First-principles data

| Crystal | Symmetry | Functional | Remark | Result |
|---|---|---|---|---|
| Ag2ReBr6 | R-3 | r²SCAN+rVV10 | - | maximum magnetic moment on an individual atom 1.93 μB; μ_0M_s 0.00 T; energy by which FM order is favored over the best competing order -27 meV per magnetic atom |
| Gd₂NCl₂ | P3̄m1 | r²SCAN+rVV10 | the magnetic order is undecided | maximum magnetic moment on an individual atom 7.00 μB; μ_0M_s 1.60 T; modulus of the electron spin polarization P(EF) 13 %; energy by which FM order is favored over the best competing order 0.0 meV per magnetic atom |
| VSiO₄ | I4₁/amd | r2SCAN meta-GGA | - | maximum magnetic moment on an individual atom 0.87 μB; μ_0M_s 0.00 T; energy by which FM order is favored over the best competing order -4 meV per magnetic atom |
| AuCuO₂ | P6₃/mmc | r2SCAN meta-GGA | - | maximum magnetic moment on an individual atom 0.90 μB; μ_0M_s 0.42 T; modulus of the electron spin polarization P(EF) 6 %; energy by which FM order is favored over the best competing order 6.5 meV per magnetic atom |
| Ga₂MnCaGe | P4/nmm | r2SCAN meta-GGA | - | maximum magnetic moment on an individual atom 3.80 μB; μ_0M_s 0.00 T; modulus of the electron spin polarization P(EF) 0.0 %; energy by which FM order is favored over the best competing order -203 meV per magnetic atom |
| TcCu₂Cl₆ | R3̄ | r²SCAN+rVV10 | - | maximum magnetic moment on an individual atom 1.92 μB; μ_0M_s 0.00 T; energy by which FM order is favored over the best competing order -19 meV per magnetic atom |
| LiFeO₅As | P2/c | r²SCAN+U | - | maximum magnetic moment on an individual atom 3.05 μB; μ_0M_s 0.00 T; energy by which FM order is favored over the best competing order -2 meV per magnetic atom |
| CoLi₂O₃ | C2/m | r²SCAN+U | - | maximum magnetic moment on an individual atom 0.93 μB; μ_0M_s 0.00 T; energy by which FM order is favored over the best competing order -5 meV per magnetic atom |
| MnBO₃ | R3̄ | r2SCAN meta-GGA | the magnetic order is undecided | maximum magnetic moment on an individual atom 4.16 μB; μ_0M_s 0.26 T; energy by which FM order is favored over the best competing order -2 meV per magnetic atom |
| MnLi₂Ge | Fm3̄m | DFT (PBE) | - | maximum magnetic moment on an individual atom 3.88 μB; μ_0M_s 0.86 T; modulus of the electron spin polarization P(EF) 35 %; energy by which FM order is favored over the best competing order 0.0 meV per magnetic atom |
| Sr4IrO7 | P-421m | r2SCAN meta-GGA | - | maximum magnetic moment on an individual atom 1.14 μB; μ_0M_s 0.00 T; energy by which FM order is favored over the best competing order -14.6 meV per magnetic atom |
| TlCuMn2Te4 | Cmcm | r²SCAN+rVV10 | - | maximum magnetic moment on an individual atom 4.24 μB; μ_0M_s 0.45 T; modulus of the electron spin polarization P(EF) 73 %; energy by which FM order is favored over the best competing order 16 meV per magnetic atom |
| VBa₂O₄ | I4/mmm | r2SCAN meta-GGA | - | maximum magnetic moment on an individual atom 0.75 μB; μ_0M_s 0.00 T; energy by which FM order is favored over the best competing order -66 meV per magnetic atom |
| CuNi₄LaH₆ | P3m1 | r2SCAN meta-GGA | - | maximum magnetic moment on an individual atom 0.57 μB; μ_0M_s 0.00 T; modulus of the electron spin polarization P(EF) 0.0 %; energy by which FM order is favored over the best competing order -14 meV per magnetic atom |
| NbMnBa₂O₆ | I4/mmm | r²SCAN+rVV10 | - | maximum magnetic moment on an individual atom 3.23 μB; μ_0M_s 0.00 T; energy by which FM order is favored over the best competing order -14 meV per magnetic atom |
| Fe2CoSn3 | Cmmm | r2SCAN meta-GGA | - | maximum magnetic moment on an individual atom 2.69 μB; μ_0M_s 0.71 T; modulus of the electron spin polarization P(EF) 29 %; energy by which FM order is favored over the best competing order 8 meV per magnetic atom |